DFT (PBEsol) gives Sn2Cr3Se8 (space group C2/m, #12) a magnetization M of 0.6 μ_B/atom. HSE06 hybrid DFT gives BaCaMnCoO5 (space group I4/mmm, #139) (-1% uniaxial strain along [001]) a magnetization M of 0.8 μ_B/atom. LDA (VWN) predicts that CrCo4Ga3 (space group P4/mmm, #123) has a magnetization M of 0.4 μ_B/atom. Measurements on CoCr0.25Ga0.75 (alloy) find a saturation moment per atom of 0.35 μB (0 K, quenched, bulk magnetic measurements). DFT (PBEsol) gives PuGa (space group Cmmm) a magnetization M of 2.7 μ_B/atom.